First-principles data

r²SCAN+rVV10 predicts that Pb3Te2Cl2 (space group C2/m) has a nearest-neighbour Pb–Cl distance of 2.88 angstrom and a nearest-neighbour Pb–Te distance of 3.15 angstrom. r²SCAN+rVV10 gives TcHBrCl6 (space group P1) a separation of the two highest valence bands in the VBM spin channel of 0.22 eV. r²SCAN+U predicts that V4BaF12 (space group I4/mmm) has a N(E_F) of 0.24 per eV per atom. r²SCAN gives Ta3S4 (space group C2/m) a C46 of 23.2 GPa. r²SCAN gives Eu4N2HBr (space group R-3m) an optical dielectric constant (real part, 633 nm) of 4.5 and an optical dielectric constant (imaginary part, 633 nm) of 1.8. r²SCAN+rVV10 gives InBe2RbCl6 (space group C2/c) a Be quadrupolar coupling constant C_Q (absolute value) of 1.24 MHz, a highest NQR transition frequency for Be of 0.621 MHz, a principal EFG component V_zz at the In site of 4.77 ×10²¹ V/m², an electric field gradient asymmetry η at the indium nucleus of 0.52, an In quadrupolar coupling constant C_Q (absolute value) of 89.0 MHz and a highest NQR transition frequency for In of 14.5 MHz. r²SCAN predicts that Co3YSi7 (space group R-3c) has a color coordinate L* of 77, a CIELAB a* (+ red, − green) of 0.00, a yellowness (b*) of 2 and a CIE 1976 a,b chroma of 2. r²SCAN predicts that Mn4Ta5Ti (space group P4/mmm) (remark: metallic, and in good metals electrons carry most of the heat) has a ratio of bulk modulus to shear modulus of 2.02, a v_l of 5.32 km s⁻¹, a transverse acoustic velocity of 2.90 km s⁻¹, an average elastic wave velocity v_m of 3.24 km s⁻¹, a Debye temperature of 393 K and a minimum lattice thermal conductivity of 1.0 W/m-K.